compound  case  method  remark  ⁷⁵As A-tensor principal value closest to zero [MHz]  arsenic-75 hyperfine tensor eigenvalue with the middle absolute value [MHz]  largest-magnitude principal value of the ⁷⁵As hyperfine tensor [MHz]
zinc-blende GaAs  point defect Pt(Ga), charge 0, spin 3/2, about Td symmetry, nucleus: As with 1 Pt at 2.44 Å and 3 Ga at 2.45 to 2.46 Å, 2.44 Å from the atom with the most spin, mean of 4 alike  HSE06 hybrid DFT  the ground state is unsure; the isotropic part lacks core polarization; in a test radical the isotropic part was over 25% off the all-electron value  42.1  42.1  109